Within r2SCAN+rVV10, the band of the bend of OH bonded to Si (mixed with the Si-O stretch of OH bonded to Si; motion of the slab's own bonds; one mode per cell) at the reacting site after the step O-H* + O-Ru(EtCp)* → (O)2Ru* + EtCpH (earlier: Ru(EtCp)(dmpd) binds at O-H and loses dmpd as Hdmpd; dmpd = 2,4-dimethylpentadienyl) on amorphous SiO2 with 4.1 OH per nm² (1.5 nm² cell) (remark: one small patch, and a learned potential made the glass; the product may have lower forms) is found to have a relative contribution of the named vibration to the band of 51 %.